Computed values

compound	theory	remark	Eth (thermochemical, 0 K) [eV]
gas-phase negative ion formation via e⁻ + TiF(NH2) → Ti(NH2) + F⁻	PBE0-D3(BJ)//ωB97X-D3(BJ)	not checked against measurements	3.11
gas-phase dissociative ionization e⁻ + HfCp2(NH2) → HfCp(NH2) + Cp⁺ + 2 e⁻	r2SCAN-D4//ωB97X-D3(BJ)	not checked against measurements	12.86
the gas-phase ion-pair formation e⁻ + GaS → Ga⁺ + S⁻ + e⁻	PBE0-D3(BJ)//ωB97X-D3(BJ)	not checked against measurements	7.58
gas-phase dissociative electron attachment e⁻ + GaMe2(NH2) → GaMe(NH2) + CH3⁻	ωB97M-V//ωB97X-D3(BJ)	not checked against measurements	3.24